Simulation summary

r2SCAN+rVV10 gives NaLaW2O8 in I-4 (+3% uniaxial strain along [001]) a mean electron effective mass of 1.77 m_e.
AM05 gives Cs2SnBr4Cl2 in I4/mmm (remark: without LO-TO splitting) a highest zone-center phonon frequency of 277 cm-1.
PBEsol gives cubic TaBiBa2O6 in Fm-3m (uniaxially strained by +1% along [111]) a mean electron effective mass of 0.67 m_e.
GW (G0W0 from PBE) gives AlInPAs in Pmm2 ((001) biaxial strain, ε = +2.4%) a calculated band gap of 1.4 eV.
PBEsol predicts that w-BN in P63mc (uniaxially strained by +3% along [0001]) has an energy relative to the unstrained cell of 15.74 meV/atom and a uniaxial stress, positive in tension of 28.05 GPa.
PBE gives Mg2SO in P4/mmm (remark: doubtful: it includes the strain energy of another functional's geometry) a formation energy of -1.7 eV/atom.
PBEsol predicts that Al2AsSb in P3m1 (remark: without LO-TO splitting) has a highest zone-center phonon frequency of 354 cm-1.
r²SCAN predicts that CrVSr2O5 in Ima2 has a net magnetic moment of 0.6 μB/atom.